[r²SCAN] diamond cubic silicon [#227], H_{i}–C_{Si} center, charge +1, C3v symmetry, local vibrational mode: the highest of 4, mainly a stretch of C-H: Δω_harm (H→D at the defect) = -705.4 cm⁻¹, harmonic H/D frequency ratio with the defect's H replaced by D = 1.361, ¹²C→¹³C isotope shift of the harmonic frequency for the defect's C atom = -7.8 cm⁻¹